Computed values

crystal	symmetry	case	functional	remark	result
Pd5PtGe3	Amm2, #38	-	AM05	-	average DOS within approximately ±0.4 eV of the Fermi level 0.244 states/eV per atom
MoW2Co	Ama2	-	LDA	-	average DOS within approximately ±0.4 eV of the Fermi level 1.226 states/eV per atom; spin polarisation near the Fermi level -5.05 %; largest on-site spin moment 0.412 Bohr magnetons
Nb4C2SeSTe2	Cm, #8	-	r2SCAN+D3(BJ)	-	average DOS within approximately ±0.4 eV of the Fermi level 0.238 states/eV per atom; ω_max(Γ) of the simulation cell 597.0 cm⁻¹; ΔE_mix vs. P3m1 Nb2CSTe and P3m1 Nb2CSeTe 0.546 meV/atom
TaAu	P4/nmm, #129	superlattice with a 2 + 2 repeat	r2SCAN	-	average DOS within approximately ±0.4 eV of the Fermi level 0.817 states/eV per atom; directionally averaged bare plasma frequency 4.578 eV; unscreened plasma energy in the basal plane 5.213 eV; intraband plasma energy for polarisation parallel to the c axis 2.920 eV; ρ_0λ averaged over transport directions 9.089 10⁻¹⁶ Ω m²; in-plane ρλ product 7.288 10⁻¹⁶ Ω m²
Ni2PdS4	Cmmm, #65	-	r2SCAN	-	average DOS within approximately ±0.4 eV of the Fermi level 0.529 states/eV per atom; ω_max(Γ) of the simulation cell 332.2 cm⁻¹
CaMgInZn3	I4/mmm, #139	-	HSE06	doubtful	average DOS within approximately ±0.4 eV of the Fermi level 0.270 states/eV per atom
V2Ru3In	P4/mmm, #123	-	PBEsol	-	average DOS within approximately ±0.4 eV of the Fermi level 0.980 states/eV per atom; ω_max(Γ) of the simulation cell 276.3 cm⁻¹
LaCoNiGa5	Imm2, #44	-	r2SCAN	-	average DOS within approximately ±0.4 eV of the Fermi level 0.397 states/eV per atom; ω_max(Γ) of the simulation cell 329.6 cm⁻¹; ΔE_mix vs. Immm LaCo2Ga5 and Immm LaNi2Ga5 -4.592 meV/atom